First-principles data

At the HSE06 on r²SCAN geometries level, an O atom (bonded to 1 In, 1 Ga and 2 Zn; 3.70 Å from the defect) at interstitial H (charge +1; as a hydroxyl; nearest metals Zn at 2.5 Å, Ga at 2.5 Å, In at 2.6 Å, In at 3.4 Å and In at 3.4 Å) in amorphous form of InGaZnO₄ (remark: such values missed their lab check; a learned potential made the glass) shows a quadrupole coupling C_Q of ¹⁷O of -1.71 MHz.